DFT results

Within PBEsol+DMFT, monoclinic tantalum titanium platinum selenide (TaTiPtSe₆) in Cm (at a pressure of 2 GPa) is found to have a largest long-lived d-shell local moment in the paramagnetic state of 0.248 μB, a largest equal-time local magnetic moment of any d shell of 1.520 μB and a quasiparticle mass renormalization of 1.125.

Within PBEsol+DMFT, RhCo3Ni2Ga6 in I4/mmm is found to have a largest long-lived d-shell local moment in the paramagnetic state of 0.340 μB, a largest equal-time local magnetic moment of any d shell of 1.407 μB and a quasiparticle mass renormalization of 1.469.